Computed values

rhombohedral SnGeSSe (R3m, #160), neutral V_Ge, 28-atom cell by HSE06 → computed largest energy gap near the Fermi level 0.535 eV, computed gap between the highest occupied and lowest unoccupied levels 0.000 eV
ZnGa2S4 (I-42m), (101) surface, 9.3 Å film by r2SCAN → IP 6.6 eV
NaCl-type AlAs, (001)-oriented surface, 13.1 Å film by PBEsol+SOC (remark: doubtful) → DOS within ~0.2 eV of EF 0.406 states/eV per atom
D019 Fe3Ge, (0001)-oriented surface, 8.3 Å film by PET-OMat-S (machine-learned potential) → surface energy σ 1.6 J/m2
monoclinic LuAlO3 (Cm, #8), neutral V_Al (4-fold site), 30-atom cell by PBE → mean outward displacement of first-shell atoms from the defect site 0.291 Å, maximum atomic displacement in the host lattice 0.397 Å
trigonal NbWCN (P3m1, #156), Mo_W, 1 in 9 by r2SCAN → DOS within ~0.4 eV of EF 0.250 states/eV per atom
monoclinic BiSbS3 (Cm, #8), isolated sheet, 1 layer by PBE+D3(BJ) → mean nearest-neighbor separation 2.698 Å, thickness d from the bottommost to the topmost atom 6.576 Å, lattice parameter a 6.826 Å, length of lattice vector b 11.82 Å
tetragonal ordered Sr0.625Ca0.375 (I4/mmm, #139) by SevenNet-l3i5 (machine-learned potential) → B0 14 GPa
monoclinic Mo2SSe2Te (P21/m, #11), isolated sheet, 2 layers by HSE06@PBE → IP 5.4 eV
monoclinic WMoS3Se (Pm, #6), isolated sheet, 1 layer by LDA → harmonic average of the effective mass of holes over crystal directions 0.528 m_e
rhombohedral LiCu3O2 (R-3m, #166), neutral V_Li, 24-atom cell by PBEsol → mean outward displacement of first-shell atoms from the defect site -0.113 Å, maximum atomic displacement in the host lattice 0.113 Å
InAs (P3m1), neutral In vacancy, under +2% of biaxial strain in the (0001) plane, 36-atom cell, In-rich by rVV10 (remark: doubtful: it includes the strain energy of another functional's geometry) → energy of formation 2.6 eV